First-principles data

With r2SCAN+rVV10, we obtain for C4H7BF2N2O2 (space group #14) a mh at 3° to [100] of 9.4 m0 and a hole effective mass mh* at 3° from the (001) normal of 37 m0.
Calculations on As1 B1 O3 Sr3 (space group #194) with r2SCAN yield an ab-plane hole mass of 11 m0 and a hole effective mass along [001] of 0.40 m0.
Calculations on C10H22N4S2 (space group P21/c) with r2SCAN+rVV10 yield a hole effective mass along [001] of 2.8 m0 and an effective mass of holes in the b direction of 4.5 m0.
With r2SCAN+rVV10, we obtain for C5H4AgN2O6Re (space group #14) a hole band mass in a direction inclined at 7° to [001] of 1.3 m0 and a hole effective mass at 7° from the normal to the bc plane of 6.4 m0.